Simulation summary

ordered Cs$_{0.5}$Rb$_{0.5}$PdTe$_2$ (R-3m) | r2SCAN+rVV10 | atomic volume: 31.4 Å^3/atom
CuCaTeI (P3m1) | HSE06+D3 | ΔH$_f$: -1.14 eV/atom
SrAlHO2 (Ima2) | r2SCANh | net magnetic moment μ: 0.00 μB/atom
SrY3Pt2As4 (R3m) | DFT-PBEsol | ΔH$_f$: -1.28 eV/atom